Q: What does r2SCAN give for WOs3 (P63/mmc)?
A: The heat of formation is -0.05 eV/atom.

Q: What does r2SCAN give for trigonal B5Sc3Tl (P-3m1)?
A: The heat of formation is -0.74 eV/atom.

Task: estimate the vdW-DF3-opt2 result for Pb3Ta2S4 (R-3m).
Answer: heat of formation -0.82 eV/atom

Q: What does PBEsol give for tetragonal Ca3Hf7In2Te5Y2 (I4/mmm)?
A: The heat of formation is -0.87 eV/atom.

Task: estimate the r2SCAN result for hematite (Fe2O3).
Answer: heat of formation -1.69 eV/atom
In experiments on Fe2O3 (R-3c), the formation enthalpy is -824.2 kJ/mol (haematite, 298.15 K).

Task: estimate the r2SCAN+rVV10 result for orthorhombic AgBi (Pmma) (no spin).
Answer: heat of formation 0.10 eV/atom

Task: estimate the r2SCAN result for orthorhombic Ca2NaS4Sm (Cmmm).
Answer: heat of formation -2.29 eV/atom

Task: estimate the r2SCAN result for orthorhombic Al2Co6CrFe14Mn (Pmm2).
Answer: heat of formation -0.14 eV/atom

Task: estimate the r2SCAN+rVV10 result for tetragonal Ca3Cs4I10 (I4/mmm).
Answer: heat of formation -1.83 eV/atom

Q: What does r2SCAN give for orthorhombic Hf3Mo2Si4 (P212121)?
A: The heat of formation is -0.73 eV/atom.

Q: What does r2SCAN give for triclinic O52Ru16Sr9 (P-1)?
A: The heat of formation is -1.63 eV/atom.

Task: estimate the r2SCAN+U+rVV10 result for triclinic Mo4Ni3O15 (P-1).
Answer: heat of formation -1.73 eV/atom

Task: estimate the r2SCAN+U result for manganochromite (Cr2MnO4).
Answer: heat of formation -2.34 eV/atom

Q: What does r2SCAN give for monoclinic C3Hf2W (C2/m)?
A: The heat of formation is -0.70 eV/atom.

Q: What does PBEsol give for hexagonal B10Hf7N2 (P-6m2)?
A: The heat of formation is -1.23 eV/atom.

Q: What does PBEsol give for hexagonal AgTe2Tm6 (P-62m)?
A: The heat of formation is -0.66 eV/atom.

Q: What does r2SCAN give for rhombohedral Pt7Si6Y (R-3m)?
A: The heat of formation is -0.72 eV/atom.

Q: What does r2SCAN give for TaNb5HgBi (Cmcm)?
A: The heat of formation is 0.03 eV/atom.

Q: What does r2SCAN give for orthorhombic Al2FeGaMn2 (Pmmm)?
A: The heat of formation is -0.27 eV/atom.

Q: What does r2SCAN give for monoclinic O6TeZr2 (P21/c)?
A: The heat of formation is -2.82 eV/atom.

Task: estimate the r2SCAN+U result for monoclinic Mo2NaO12P3 (C2).
Answer: heat of formation -2.38 eV/atom

Task: estimate the r2SCAN+rVV10 result for orthorhombic Al2Te4Zn (Pmn21).
Answer: heat of formation -0.54 eV/atom

Q: What does PBEsol give for orthorhombic Au6Cd12Hg2Pd5Rh2 (Cmmm)?
A: The heat of formation is -0.24 eV/atom.

Q: What does r2SCAN+rVV10 give for cubic HfTe8W4 (F-43m)?
A: The heat of formation is -0.03 eV/atom.

Q: What does vdW-DF3-opt2 give for trigonal Bi2Se3 (P-31c)?
A: The heat of formation is -0.36 eV/atom.
In experiments on Bi2Se3 (R-3m), the formation enthalpy is -145.5 kJ/mol (298.15 K).

Task: estimate the r2SCAN result for ScMnCo (Imma).
Answer: heat of formation -0.23 eV/atom

Task: estimate the r2SCAN result for trigonal Hf2KLaO12Te2 (P-3).
Answer: heat of formation -2.47 eV/atom

Task: estimate the r2SCAN result for orthorhombic CoLaY2 (Pnma).
Answer: heat of formation -0.05 eV/atom

Q: What does r2SCAN+rVV10 give for tetragonal Cd4OTe3 (I-42m)?
A: The heat of formation is -0.62 eV/atom.

Task: estimate the r2SCAN+rVV10 result for monoclinic AlGaMgSe2Te2 (C2).
Answer: heat of formation -0.82 eV/atom

Task: estimate the HSE06 result for K2GaAlSe4 (I-42m).
Answer: heat of formation -1.16 eV/atom

Q: What does r2SCAN give for rhombohedral Co24GaN6Zn7 (R-3m)?
A: The heat of formation is 0.00 eV/atom.